First-principles data

## diffusion of the interstitial B along the (211) twin boundary in C11b MoSi2
RPBE results
remark: not checked against measurements; some host atoms leave their sites in the lowest form
segregation energy relative to the same defect in bulk MoSi₂ (negative = favourable): -1.15 eV

## N_O near the a-Al₂O₃/a-InGaZnO₄ interface, within non-crystalline InGaZnO₄, 2.5 Å from interface no. 1
DFT (r2SCAN) results
remark: one site in one model; the glass itself may hold the carrier; includes a wider rearrangement of the stack; the same calculation in HSE06 missed its lab check
ε(+5/-1) − E_VBM, a-InGaZnO₄: 1.20 eV

## heterobilayer with HfS₂ on top of polar CuInP₂Se₆, √3×√3 overlayer rotated by 30° on a 1×1 polar layer strained to match it, the polar layer's out-of-plane polarization pointing away from HfS₂, which sits on the face lacking Cu
r2SCAN+rVV10 results
remark: not checked against measurements
valence-band maximum (VBM) referenced to the upper vacuum level, at the zone-folded Γ point of the supercell: -5.859 eV
proportion of the valence-band-edge state localised in layer 1 from the bottom: 100 %
proportion of the valence-band-edge state localised in layer 2 from the bottom: 0.00 %
conduction band edge at M in the supercell's folded zone, relative to the vacuum above: -5.124 eV
contribution of layer 1 from the bottom to the conduction band minimum: 2 %
contribution of layer 2 from the bottom to the conduction band minimum: 98 %

## clean CoSi₂(111) surface with Si–Co–Si trilayer termination, Mo atom (in Cl2MoO; bonded to O and 2 Cl, and to 3 Si and 2 Co of the surface) of reacted MoOCl4 (split into Cl2MoO (on Co and Si), Cl (on Si) and Cl (on Co and Si)), surface coverage 0.91 nm⁻²
r2SCAN+rVV10 results
remark: other products may be lower
d_Mo-O: 1.99 Å
distance from Mo to its nearest bonded Cl neighbour: 2.29 Å
longest Mo-Cl bond distance: 2.76 Å
d_min(Mo_ads–Si_surf): 2.49 Å
longest Mo–Si bond length to the surface: 2.56 Å
d_min(Mo_ads–Co_surf): 2.59 Å